Simulation summary

Within r²SCAN ΔSCF, the nitrogen interstitial (N_i) in monoclinic indium gallium zinc oxide [P2/m, No. 10] (Ga and Zn ordered in rows, charge +3, atom: In with 6 O at 2.09 to 2.37 Å and 1 N at 2.33 Å, 2.3 Å from the defect) (remark: such values missed their lab check, which had only other elements) is found to have a core-level In 3d binding-energy shift (relative to the same site in the perfect crystal) of 0.98 eV, a core-level In 3d binding-energy shift (relative to the mean over In's sites in the perfect crystal) of 0.95 eV, an initial-state part of the In 3d shift (relative to the same site in the perfect crystal) of 1.02 eV and a final-state (screening) part of the In 3d shift (relative to the same site in the perfect crystal) of -0.04 eV.